According to r2SCAN molecular dynamics, one impact of a neutral 25 eV F atom on Br-Si(100)(2×1) with one Si-Br bond on each dimer atom (incident along the normal, on a line that passes 0.93 Å from Br 2.1 Å above the top and 0.70 Å from Si at the top, slab at 0 K, depths below the host's highest atom, negative above it) (remark: one trajectory, not a mean) has a projectile depth at 0.6 fs of -5.36 Å, a projectile depth at 4.5 fs of -4.73 Å, a projectile depth at 8.4 fs of -4.10 Å, a projectile depth at 12.3 fs of -3.47 Å, a projectile depth at 16.6 fs of -2.86 Å and a projectile depth at 21.6 fs of -2.41 Å.